Crystal	Symmetry	Case	Functional	Remark	Result
Sc₃Ru₂Co	-	(110) thin film, ~9 Å thick ({110} of the parent cubic lattice)	BEEF-vdW	-	work function 4.13 eV
(100) RuCoNi surface	C2/m, #12	5.2 Å thick layer	SOGGA	doubtful	work function 4.56 eV
TiO₂	-	(001) thin film, slab thickness of about 7 Å	HSE06	-	calculated band gap 3.09 eV
MgGeP2O8	C2/m	-	HSE06	-	calculated max. energy gap near E_F 5.536 eV; calculated occupied-unoccupied gap 5.536 eV
PdGeSe4	P2/m	-	rVV10	without LO-TO splitting	highest-frequency Γ mode without LO–TO splitting 232 cm-1
(100) AuIn₈ surface	I4/mmm, #139	9.8 Å thick layer	r²SCAN	-	work function 3.90 eV
(110) Sr₄CaZn surface	P4/mmm, #123	11.1 Å thick layer	PET-MAD-S 1.6 (machine-learned potential)	-	surface energy 0.44 J/m2
(001) Sn₃AsTe₂ surface	C2/m, #12	19.7 Å thick layer	HSE06	doubtful: it includes the strain energy of another functional's geometry	surface energy 0.18 J/m2
Fr₂GeP₂	Ibam, #72	-	GGA-PBEsol	-	B_0 19 GPa
(112̄0) LaCrAs₂ surface	R3̄m, #166	8.0 Å thick layer	WC	-	DOS near E_F (about ±0.2 eV) 0.422 states/eV per atom; spin polarisation near the Fermi level 50.29 %; max. atomic spin moment m_s 3.564 μ_B
CdIn₂GeN₄	I4̄2m, #121	-	HSE06	-	calculated max. energy gap near E_F 1.169 eV; calculated occupied-unoccupied gap 1.169 eV
Na2TlPO4	I-42m	N substituting for O, 1 in 16	HSE06	doubtful: it includes the strain energy of another functional's geometry	substitutional energy 5.10 eV
(110) MgCuP surface	F4̄3m, #216	6.1 Å thick layer	r²SCAN	-	VBM depth below vacuum 3.86 eV
Ga8P2As3Sb3	Pm	neutral As-on-Ga antisite (site 6 of 8), 32-atom cell, from the pure elements	LDA	doubtful: it includes the strain energy of another functional's geometry	defect formation enthalpy ΔH_f 1.73 eV
Hf₄ZnN₂	P2₁/m, #11	-	GGA-PBEsol	-	DOS near E_F (about ±0.4 eV) 0.321 states/eV per atom
(110) IrRh₂Pt surface	P4/mmm, #123	5.7 Å thick layer	r2SCAN+SOC	-	surface energy 2.62 J/m2
Pd9CuBi2	P4/mmm	In substituting for Pd (site 4 of 4), 1 in 18	HISS	-	DOS near E_F (about ±0.4 eV) 0.230 states/eV per atom
Zr5FePt2	Pbam	(100) surface, 7.2 Å film	N12	doubtful: it includes the strain energy of another functional's geometry	surface energy 1.68 J/m2
BaSrRu₂O₆	P6₃/mmc, #194	-	rMS-RPBEl	-	DOS near E_F (about ±0.4 eV) 0.573 states/eV per atom
SnGe₃O₈	C2, #5	B-on-Ge substitution (site 2 of 2), 1 of 6 replaced	PBEsol+SOC	-	M_tot per cell 1 μ_B; max. atomic spin moment m_s 0.338 μ_B; maximum absolute site-resolved orbital moment m_orb 0.001 μ_B
Y₂Co₂Zn	P4/mbm, #127	Ga-on-Zn substitution, 1 of 6 replaced	PBEsol+DMFT	-	maximum long-time d-shell magnetic moment in the paramagnetic phase 0.344 μ_B; highest instantaneous on-site magnetic moment of the d electrons 1.456 μ_B
Ti₅W₃C₄	R3m, #160	Hf-on-W substitution (site 3 of 3), 1 of 12 replaced	SevenNet-l3i5 (machine-learned potential)	-	substitutional energy -1.16 eV
CoGeTe	Pbca, #61	neutral vacancy on the Ge sublattice, 24-atom simulation cell	r²SCAN	-	M_tot per cell 2 μ_B; max. atomic spin moment m_s 1.095 μ_B
Zr₄Ag	I4/mmm, #139	Cd-on-Ag substitution, 1 of 5 replaced	r2SCAN+SOC	-	DOS near E_F (about ±0.4 eV) 0.963 states/eV per atom